{"compound": "V_O defect in the interface region of Si₄O₅N₂ on Si(001)", "system": "z = 0.6 Å into a-Si₄O₅N₂ (z = 0 at interface 1), bonding neighbors: 2 Si", "method": "DFT-HSE06", "remark": "one site in one model; one charge is only metastable; this method missed its lab check", "ε(-1/-2) − E_VBM, a-Si₄O₅N₂ [eV]": 4.41, "separation between the amorphous Si₄O₅N₂ conduction-band edge and the -1/-2 trap level, E_C − E_t [eV]": 1.59}